formula & symmetry & case & method & remark & result \\
\hline
otherwise clean GaN(11-20) & - & reaction H2(g) + C2H5* → H* + C2H6(g) (exchange with a surface group; the molecule's H atom bonds to the surface group's C atom, and the rest of the molecule stays on the surface) at a surface Ga atom, a neighbouring N bears H, 1.14 nm² cell & RPBE//r²SCAN+rVV10 & not checked against measurements & activation barrier (from the adsorbed state) 1.20 eV; transition-state energy (relative to the separated reactants) 1.26 eV; reverse barrier (from the adsorbed products) 1.19 eV; overall barrier (largest rise from any state to a later one, desorption included) 1.26 eV \\
Bi segregated at the Σ5 (310)[001] symmetric tilt grain boundary in bcc Mo & - & Mo substitutional site, 1.2 Å off the boundary plane, 1 solute/0.78 nm² & r2SCAN & this method missed its lab check & segregation energy from a substitutional site in bulk Mo (negative if bound) -0.92 eV \\
near-interface arsenic dangling bond (backed by two gallium atoms and one aluminum atom) in a stack of Al$_2$O$_3$ on arsenic-terminated GaAs(001) & - & 1.0 Å into the GaAs from interface 2, the lower As-terminated (001) face of GaAs against Al2O3, total charge 0, reaction: As-H + H2O → As-OH + H2 & r²SCAN+rVV10 & one path at one site in one model; not checked against measurements & energy of the initial state relative to the neutral passivated site alone and H2O in the gas -0.31 eV; energy of the final state relative to the neutral passivated site alone and H2O in the gas -0.53 eV \\
adsorbate-free Si(111) (2×2) surface with adatoms and rest atoms & - & O atom (bonded to C, and to Si of the surface) of intact adsorbed acetic acid, adsorption density 0.65 nm⁻² & r²SCAN on r²SCAN+rVV10 geometries & the real surface's full reconstruction is left out; at best metastable, as a reacted form is lower; a bond of the surface opens & Bader charge of O (ground state) -1.39 e; Bader charge of O (with the core hole, counting its charge) -0.83 e; adsorbate's gain of Bader electrons with the core hole (which overstates the charge transfer) 0.34 \\
amorphous phase of In-Ga-Zn-O with 3:1:1 cation stoichiometry & - & In atom (bonded to 5 O and 1 H; to 5 O without the defect; 1.95 Å from the defect) at interstitial H (charge -1; as H on metal; nearest metals Zn at 1.9 Å, In at 1.9 Å, In at 2.1 Å, In at 3.1 Å and In at 3.2 Å) & r2SCAN & such values missed their lab check, which had only other elements; a learned potential made the glass; usually not the lowest form at this charge; includes a lasting rearrangement of the glass & quadrupole coupling C_Q of ¹¹⁵In -233 MHz; field-gradient asymmetry η 0.81 \\
ordered Hf$_{0.5}$Zr$_{0.5}$O$_2$ & No. 7 & Si–C defect pair (Si$_{Hf}$–C$_{O}$), C1-symmetry defect of charge -2 at a 4-fold coordinated oxygen site, polar orthorhombic structure with alternating (001) layers of hafnium and zirconium & RPBE at r²SCAN's lattice & the structure may be metastable in r2SCAN & mean distance from Si to 3 O neighbours (for the defect's Si) 1.707 Å; bond length C-Si (at the defect) 1.824 Å \\
rutile (TiO$_2$) & - & substitutional vanadium impurity at the Ti site, charge -1, spin 1, about D2h symmetry, nucleus: Ti with 6 O at 1.89 to 2.00 Å, 2.92 Å from the atom with the most spin, mean of 2 alike & HSE06 & hardly checked against measurements for such a metal & principal ⁴⁷Ti hyperfine value (smallest in size) -1.15 MHz; principal ⁴⁷Ti hyperfine value (middle in size) -1.20 MHz; principal ⁴⁷Ti hyperfine value (largest in size) -1.39 MHz; core-polarization part of the isotropic ⁴⁷Ti hyperfine coupling 0.42 MHz \\
h-BN & P63/mmc & O on N's site next to interstitial H, at the measured lattice, charge +1, spin 1/2, about Cs symmetry, nucleus: B with 3 N at 1.44 to 1.46 Å, 2.35 Å from the atom with the most spin, mean of 2 alike & r²SCAN on HSE06 geometries & - & quadrupole coupling eQVzz/h of ¹¹B 3.74 MHz; net spin on the atom (in its Voronoi cell) 0.004 electrons \\
amorphous ternary oxide containing indium and zinc in a mole ratio of 5 to 1 & - & O atom (bonded to 4 In; 2.50 Å from the defect) at an O vacancy holding one H (charge -1; as H on metal; the missing O was bonded to 4 In; nearest metals In at 2.0 Å, In at 2.2 Å, In at 2.3 Å, In at 2.4 Å and Zn at 3.3 Å) & HSE06 on r²SCAN geometries & such values missed their lab check; a learned potential made the glass; it may ionize in a larger cell; metals trap two of the electrons, and in HSE06 such forms are almost never as stable as charge +1 & quadrupole coupling C_Q of ¹⁷O 1.91 MHz \\
reaction Ir(C2H4)2(acac)* → Ir(C2H4)(acac)* + C2H4* on Ir(111) precovered with 5.6 NH per nm² & - & 1.61 nm² cell, acac: acetylacetonate & harmonic transition-state theory on rev-vdW-DF2 & this method missed its lab check on clean surfaces' barriers; the layer has a lower arrangement that the search missed; the layer rearranges into a higher form than its reference, and a lower one may exist; the search may have missed a lower arrangement of the layer; any barrier to entering the layer is left out; may be too fast, as any rise to the separated fragments isn't counted & log10 of the reaction probability per collision from the gas (300 °C, if the layer doesn't block it) -3.2 \\
ZrS$_2$-supported SnSSe layer (Se-Sn-S bottom to top) in AbC BcA registry & - & atomic planes listed from the bottom, A/B/C for anions, layers strained to share one in-plane unit cell & rev-vdW-DF2 & not checked against measurements; sensitive to the choice of valence shells & energy relative to AbC AbC stacking 17.26 meV per unit cell; interlayer spacing between the facing atomic planes 3.086 Å \\
AlH(CH$_3$)$_2$* dissociation to Al(CH$_3$)$_2$* and H* on the Al/Rh-terminated RhAl(110) surface at a preadsorbed Cl coverage of 5.9 nm⁻² & - & supercell area of 1.01 nm² & harmonic transition-state theory on r²SCAN+rVV10//rev-vdW-DF2 & the same calculation in rev-vdW-DF2 missed its lab check on clean surfaces' barriers; the layer rearranges into a higher form than its reference, and a lower one may exist & log10 of the backward rate constant in s⁻¹ (300 °C, per site at unit coverages) 11.9; log10 of the reaction probability per collision from the gas (300 °C, if the layer doesn't block it) 0.0 \\
transfer of one oxygen atom from HCOOH* to the surface, leaving CHOH*, on Ru(0001) initially covered with 1.3 Cp rings/nm² & - & supercell area of 1.59 nm² & r²SCAN+rVV10//rev-vdW-DF2 & the same calculation in rev-vdW-DF2 missed its lab check on clean surfaces' barriers; the clean surface's cell may differ in width & energy of the transition state less that on the clean surface, both relative to the gas 0.28 eV \\
amorphous ternary oxide containing gallium and zinc in a mole ratio of 1 to 5 & - & O atom (bonded to 4 Zn; 3.11 Å from the defect) at interstitial H (charge -1; as a hydroxyl; nearest metals Zn at 2.4 Å, Zn at 2.4 Å, Zn at 2.5 Å, Ga at 2.6 Å and Zn at 2.8 Å) & r2SCAN & not checked against measurements; a learned potential made the glass; metals trap two of the electrons, and in HSE06 such forms are almost never as stable as charge +1; without the cell's charged background, about 0.2 eV higher per unit of positive charge; with the core hole its sign may differ & initial-state O 1s binding-energy shift (relative to its element's mean in the defect-free film) 0.13 eV; initial-state O 1s binding-energy shift (relative to the same atom without the defect) 0.09 eV \\
initially bare 4H-SiC(11-20), after adsorbing 3.7 S per nm² & - & 1.07 nm² cell & r²SCAN+rVV10 & from a provisional projection & mean S-Si ICOHP (added S bonded to 1 C and 2 Si) -3.35 eV; mean S-Si bond order ICOBI (added S bonded to 1 C and 2 Si) 0.60; mean S-C ICOHP (added S bonded to 1 C and 2 Si) -7.35 eV; mean S-C bond order ICOBI (added S bonded to 1 C and 2 Si) 0.98 \\
wurtzite ZnO(0001) sandwiched between short-circuited Co(0001) electrodes & - & 8 cation planes, hcp Co clamped to the film's in-plane lattice parameter, abrupt single-domain supercell & r²SCAN+rVV10 & not checked against measurements; an electrode reconstructed; carriers spilled into the film in r2SCAN+rVV10, so barriers and fields reflect a pinned band edge, not the interface & out-of-plane electric field in the film (negative if it opposes the polarization) 5.5 MV/cm \\
monoclinic HfO2 & P21/c & C on O's site next to a vacancy of O, on the O site with 4 Hf neighbours at a mean 2.20 Å and the O site with 4 Hf neighbours at a mean 2.20 Å, net spin 1 μB at charge -1 and 0 μB at charge -2, in a metastable form at charge -1 & DD-r²SCAN & the host also self-traps holes; such values missed their lab check & vertical emission energy if radiative (hole capture at charge -2) 3.98 eV; vertical photoionization energy (hole release from charge -1) 5.80 eV \\
single interstitial Rh atom in a-La$_2$O$_3$ & - & +3 charge state, Fermi level at the middle of the gap, averaged over supercells using the most stable site in each & HSE06 on r²SCAN geometries & not checked against measurements; a learned potential made the glass; the glass settled further in some cells & solution energy (against a free Rh atom) -2.33 eV \\
the reaction Co(CO)3(NO)* → Co(CO)2(NO)* + CO* on Co/Si-terminated CoSi(100) precovered with 12.8 H per nm² & - & 1.17 nm² cell & harmonic transition-state theory on optB88-vdW//rev-vdW-DF2 & the same calculation in rev-vdW-DF2 missed its lab check on clean surfaces' barriers; the layer rearranges into a higher form than its reference, and a lower one may exist; an adsorbed state may be short-lived; it may split as it lands; the barrier may be far too high, as the top wasn't joined to the reactant; no saddle, as the path falls straight to the products; may be too fast, as any rise to the separated fragments isn't counted & log10 of the forward rate constant in s⁻¹ (200 °C) 8.8; log10 of the forward rate constant in s⁻¹ (300 °C) 9.4; log10 of the forward rate constant in s⁻¹ (400 °C) 9.9 \\
amorphous phase of In-Ga-Zn-O with 2:3:1 cation stoichiometry & - & O atom (bonded to 2 In and 1 Ga; to 3 In and 1 Ga without the defect; 2.91 Å from the defect) at interstitial H (charge +1; as a hydroxyl; nearest metals Ga at 2.6 Å, Zn at 2.6 Å, In at 2.7 Å, In at 2.7 Å and In at 2.7 Å) & r2SCAN & such values missed their lab check; a learned potential made the glass; the structure isn't a minimum in HSE06; includes a lasting rearrangement of the glass & quadrupole coupling C_Q of ¹⁷O 3.48 MHz; field-gradient asymmetry η 0.79 \\
reaction Ti(CH3)2Cp2* → Ti(CH3)2(Cp)* + (Cp)* on Si-terminated C54-TiSi2(111) precovered with 2.8 (Cp) per nm² & - & supercell area of 1.82 nm² & harmonic transition-state theory on optB88-vdW//rev-vdW-DF2 & the same calculation in rev-vdW-DF2 missed its lab check on clean surfaces' barriers; may be too fast, as any rise to the separated fragments isn't counted & log10 of the forward rate constant in s⁻¹ (200 °C) -10.3; log10 of the forward rate constant in s⁻¹ (300 °C) -6.3; log10 of the forward rate constant in s⁻¹ (400 °C) -3.5; log10 of the reaction probability per collision from the gas (300 °C, if the layer doesn't block it) -15.6 \\
a single Cl adatom on bare RuAl(110) & - & - & rev-vdW-DF2 & - & distance to the nearest Al atom (at its lowest site) 2.47 Å; height above the clean surface's outermost atom (at its lowest site) 1.93 Å; Bader charge (at its lowest site) -0.60 e; magnitude of its Hirshfeld spin moment (at its lowest site) 0.00 μB \\
wurtzite Zn$_{0.67}$Mg$_{0.33}$O with indium substituted on 12.5% of cation sites and a compensating cation-vacancy concentration of 6.25% of cation sites & - & 0 GPa, Zn$_{23}$Mg$_{16}$In$_6$O$_{48}$ quasirandom supercell, single configuration & r²SCAN+rVV10 & - & effective coordination number of Zn 4.0; mean bond length of Zn 1.971 Å; effective coordination number of Mg 4.1; mean bond length of Mg 1.985 Å; effective coordination number of In 4.2; mean bond length of In 2.082 Å \\
NbB$_2$ & No. 191 & Fe diffusion via vacancies, substitutional on the Nb site, paired with V_Nb & r2SCAN & - & Bader charge of Fe (in the lowest state) 0.92 e; magnetic moment of Fe (in the lowest state) 3.00 μB; relaxation volume (in the lowest state) -7.1 Å³; shortest Fe-B distance (in the lowest state) 2.41 Å; shortest Fe-Nb distance (in the lowest state) 3.09 Å \\